At the LDA level, ScCu2InO4 [C2/m, no. 12] shows an enthalpy of formation of -2.0 eV/atom.
Experimentally, SrSe (Fm-3m) has a formation enthalpy of -385.8 kJ/mol (298 K). According to PBEsol, B1 SrSe has an enthalpy of formation of -2.1 eV/atom.
According to r²SCAN, Ag2CuSn [Pmn2_1, no. 31] has an enthalpy of formation of 0.1 eV/atom.
According to MACE-MPA-0 (machine-learned potential), Sn2CdZnO4 [P4/mmm] has an enthalpy of formation of -1.0 eV/atom.